## Be₂SiS₄ (I-42m), compare: mixture
PBEsol results
volume calculated with the PBEsol functional: 16.63 Å^3/atom
PBEsol formation energy: -0.881 eV/atom

## Th₃C₂As (P-3m1), compare: mixture
PBEsol results
volume calculated with the PBEsol functional: 21.16 Å^3/atom
PBEsol formation energy: -0.642 eV/atom